Calculations on Ag1 Bi1 Mg1 (P6₃mc, No. 186) with DFT (r2SCAN) yield a bulk elastic modulus of 53 GPa. Calculations on Sn2 Te5 Zn3 (C2/m, No. 12) with PET-OMAD-S (machine-learned potential) yield a volume per atom of 25.7 Å³/atom. With EAM (force field), we obtain for Ag2 Cu1 Mo2 (I4mm, No. 107) (+2.4% strain applied along the [001] axis) (remark: doubtful: it relaxed to a cell whose proportions differ from the given one's by over 8%) an energy relative to the unstrained structure of 1.807 meV atom⁻¹ and a longitudinal stress in uniaxial tension (+) or compression (−) of 1.548 GPa. With PET-OMat-S (machine-learned potential), we obtain for In7 Zn2 (P3̄1m, No. 162) (constrained to the In₇Pb₂ lattice) (remark: without LO-TO splitting) a highest phonon wavenumber at q = 0 (without LO–TO splitting) of 83 1/cm. Calculations on CdNi2Ga (P4/mmm) (on the lattice of MgNi2Ga) with DFT-PBEsol yield a (ρλ)_ab of 7.125 10⁻¹⁶ Ω m² and a ρ_0 × λ (∥ c) of 8.301 10⁻¹⁶ Ω m². Calculations on Be2 Cd1 Te6 Zn3 (P3m1, No. 156) (sheared by +3% between the [11̄00] and [112̄0] axes) with DFT (r2SCAN) yield a mean NN distance of 2.565 Å, a shortest Zn–neighbor distance in the first coordination shell of 2.620 Å and a largest Zn–ligand distance in the first coordination shell of 2.639 Å. With r²SCAN+rVV10, we obtain for silicon carbide (P6̄m2, No. 187) (1 GPa) a dilatation ΔV/V of -3.103 %. Calculations on solid hydrogen peroxide (HO) (6 GPa) with MACE-MPA-0+D3(BJ) (machine-learned potential) (remark: without LO-TO splitting) yield a highest phonon wavenumber at q = 0 (without LO–TO splitting) of 3000 1/cm. With hybrid DFT (HSE06), we obtain for CrMnAl (I4mm) a theoretical band-gap energy of 0.00 eV. With PBEsol+D3(BJ), we obtain for RbLiZnSe2 (I-4m2) (remark: doubtful) a hole effective mass (harmonic mean over directions) of 0.549 m₀. Calculations on Zn2SeTe (P3m1) with Stillinger-Weber (force field) yield a volume per atom of 25.6 Å³/atom. Calculations on C3 Ca4 Ir2 N1 Pt2 (Fmmm, No. 69) (constrained to the Sr₄Ir₂Pt₂C₃N lattice) with SG4 yield a mean density of states in a window of roughly ±0.4 eV centred on E_F of 0.377 states/eV per atom. With DFT-PBEsol, we obtain for ScInAl2O6 (P-3m1) a CBM effective mass of 0.43 m₀. With hybrid DFT (HSE06), we obtain for V2CrFe (Fm-3m) a volume per atom of 11.6 Å³/atom. Calculations on Pd3Pt5 (Amm2) with DFT-PBEsol yield a speed of sound (shear waves, polycrystal) of 1.825 km/s and a Debye temperature from elastic constants of 249.6 K. With DFT (LDA), we obtain for P1 Pd1 Y1 (F4̄3m, No. 216) a theoretical band-gap energy of 0.56 eV.